Computed values

When Pd4AuGaP (P4/mmm) is calculated with PBEsol (remark: without LO-TO splitting), the top zone-centre optical mode is 339 cm^-1. We ran r2SCAN on cubic SiAs2 and found that its DOS near E_F (about ±0.4 eV) is 0.154 states/eV per atom. We ran sX-LDA on NaGeO6I (P312) (-2% (0001) biaxial strain) and found that its computed band gap is 5.71 eV. We ran PET-OMat-S (machine-learned potential) on CoSb2-type IrN2 (+1.5% [100] uniaxial strain) and found that its E_strain is 4.155 meV atom⁻¹ and its uniaxial tensile stress (negative in compression) is 9.298 GPa. We ran PBEsol on SrCaRhGa (R3m) (remark: without LO-TO splitting) and found that its top zone-centre optical mode is 234 cm^-1. We ran LDA on Sn8GeSi (I-4) and found that its V/N is 30.2 Å3/atom. When Ba4PoTe3 (Pm-3m) is calculated with PBEsol, the polycrystalline P-wave velocity is 3.124 km/s, the aggregate shear-wave velocity V_S is 1.766 km/s and the Debye temperature derived from elastic moduli is 167.5 K. We ran PET-OMAD-S (machine-learned potential) on Ni2B (I4/mcm) (+2.4% axial strain along [001] at fixed cross-section) and found that its E_strain is 5.541 meV atom⁻¹ and its uniaxial tensile stress (negative in compression) is 8.441 GPa.